compound	case	theory	remark	result
SiOCH model surface of methylated a-SiO2 (2.8 Si-CH3/nm², 1.4 OH/nm²)	HfCl4 adsorbed on a full inhibitor layer of butylphosphonic acid (bound by BuPO3H2 + OH* → PC4H10O3* + H2O; 0.7 per nm²), surface cell area 1.45 nm²	transition-state theory on ωB97M-V//r²SCAN+rVV10	not checked against measurements; one patch of a glass that a learned potential made; the slab may have a lower form; with estimated vibrations	Arrhenius E_des for intact molecular desorption at 250 °C 1.79 eV; log10 k_des (k_des in s⁻¹) for desorption of the intact molecule at 150 °C -3.8; log10 k_des (k_des in s⁻¹) for desorption of the intact molecule at 250 °C 0.2; log10 k_des (k_des in s⁻¹) for desorption of the intact molecule at 350 °C 3.0
Σ21 (111) twist grain boundary in fluorite CoSi2	-	RPBE	not checked against measurements; may include another fault beside the boundary; a lower structure may exist	work of separation 1.76 J/m2
amorphous InGaZnO4 (cooled at 3 K/ps)	O atom (bonded to 1 In, 2 Ga and 1 Zn; 3.75 Å from the defect) at interstitial H (charge -1; as a hydroxyl; nearest metals In at 2.3 Å, Ga at 2.5 Å, In at 2.5 Å, Ga at 2.8 Å and Zn at 3.0 Å)	r2SCAN	such values missed their lab check; a learned potential made the glass; metals trap two of the electrons, and in HSE06 such forms are almost never as stable as charge +1	¹⁷O C_Q 4.66 MHz; EFG asymmetry parameter η 0.86
(Be, O)-codoped zb-Al0.67Sc0.33N (Be on 8.33% of cation sites, O on 8.33% of anion sites)	no applied stress, one SQS realization with cell contents Al28Sc16Be4N44O4	HSE06 on r²SCAN+rVV10 geometries	this method missed its lab check	calculated band gap (counting any defect levels) 3.9 eV